First-principles data

* conversion of adsorbed CH3C(C)CH2 and adsorbed oxygen into adsorbed CH3C(C)CH and adsorbed OH on Mo(110): harmonic transition-state theory on optB88-vdW//rev-vdW-DF2 (remark: the same calculation in rev-vdW-DF2 missed its lab check on barriers) log10 of the forward rate constant in s⁻¹ at 200 °C, per site at unit coverages 0.0, log10 of the forward rate constant in s⁻¹ at 300 °C, per site at unit coverages 2.3, log10 of the forward rate constant in s⁻¹ at 400 °C, per site at unit coverages 3.9, log10(k_rev/s⁻¹) at 300 °C, per site at unit coverages 7.3
* dissociation step *CCHCHCHCO → *CHCHCHC + *CO on the (111) facet of Rh: harmonic transition-state theory on r2SCAN+rVV10//rev-vdW-DF2 (remark: the same calculation in rev-vdW-DF2 missed its lab check on barriers; the slab's lower magnetic state isn't used) 200 °C forward rate constant, log10(k/s⁻¹) 6.0, 300 °C forward rate constant, log10(k/s⁻¹) 7.3, 400 °C forward rate constant, log10(k/s⁻¹) 8.3, log10(k_rev/s⁻¹) at 300 °C, per site at unit coverages -0.3
* CNH2* → NH2* + C* on Ir(111): harmonic transition-state theory on RPBE//rev-vdW-DF2 200 °C forward rate constant, log10(k/s⁻¹) -7.3, 300 °C forward rate constant, log10(k/s⁻¹) -3.8, 400 °C forward rate constant, log10(k/s⁻¹) -1.4, log10(k_rev/s⁻¹) at 300 °C, per site at unit coverages 2.7
* surface reaction SiCl2CH2CHCH2(a) → CH2CHCH2(a) + SiCl2(a) over Si-terminated PtSi(011) (axes b < a < c): harmonic transition-state theory on RPBE//rev-vdW-DF2 200 °C forward rate constant, log10(k/s⁻¹) 4.2, 300 °C forward rate constant, log10(k/s⁻¹) 6.0, 400 °C forward rate constant, log10(k/s⁻¹) 7.3, log10(k_rev/s⁻¹) at 300 °C, per site at unit coverages 6.7
* reaction Ti(N(CH3)2)3(Cp)* → Ti(CH3NCH2)(N(CH3)2)2(Cp)* + H* on Si-terminated C54-TiSi2(111): harmonic transition-state theory on RPBE//rev-vdW-DF2 (remark: the barrier may be too low, as DFT didn't follow the whole path; the reactant is unbound in this method, so this means little) 200 °C forward rate constant, log10(k/s⁻¹) 0.2, 300 °C forward rate constant, log10(k/s⁻¹) 2.4, 400 °C forward rate constant, log10(k/s⁻¹) 3.9
* the reaction cod* → cyclo[CH2CH2CHCHCH2CHCHCH]* + H* on Al/Ir-terminated IrAl(110), cod: 1,5-cyclooctadiene: harmonic transition-state theory on optB88-vdW//rev-vdW-DF2 (remark: the same calculation in rev-vdW-DF2 missed its lab check on barriers) 200 °C forward rate constant, log10(k/s⁻¹) 5.4, 300 °C forward rate constant, log10(k/s⁻¹) 6.7, 400 °C forward rate constant, log10(k/s⁻¹) 7.7, log10(k_rev/s⁻¹) at 300 °C, per site at unit coverages 5.6, reactive sticking coefficient at 300 °C (log10) 0.0
* reaction between adsorbed Ru(acac)2 and one oxygen adatom on Ru(10-11) yielding surface-bound Ru(CH3C(O)CHC(CH2)O)(acac) and OH species, acac: acetylacetonate: harmonic transition-state theory on rev-vdW-DF2 (remark: this method missed its lab check on barriers) log10 of the forward rate constant in s⁻¹ at 200 °C, per site at unit coverages 1.2, log10 of the forward rate constant in s⁻¹ at 300 °C, per site at unit coverages 3.1, log10 of the forward rate constant in s⁻¹ at 400 °C, per site at unit coverages 4.4, log10(k_rev/s⁻¹) at 300 °C, per site at unit coverages 2.8
* *SiClI3 → *SiClI2 + *I on NbSi2(10-12) (Si-terminated): harmonic transition-state theory on optB88-vdW//rev-vdW-DF2 (remark: the same calculation in rev-vdW-DF2 missed its lab check on barriers; the surface itself rearranges) 200 °C forward rate constant, log10(k/s⁻¹) 12.1, 300 °C forward rate constant, log10(k/s⁻¹) 12.2, 400 °C forward rate constant, log10(k/s⁻¹) 12.3, log10(k_rev/s⁻¹) at 300 °C, per site at unit coverages -1.5, reactive sticking coefficient at 300 °C (log10) 0.0